DFT results

r2SCAN+rVV10 run on Zn4TeSe3 (R3m), interstitial Al (remark: with the framework broken) finished: E_bind (single Al interstitial) = -3.78 eV
DFT-PBEsol run on Rh2WO6 (P42/mnm), Al at an interstitial site finished: E_bind (single Al interstitial) = 1.78 eV, voltage for inserting one aluminum atom = 0.59 V, ΔV on adding one Al atom = 11.5 Å³, ΔM_tot of the cell on adding one Al atom = 0.00 μ_B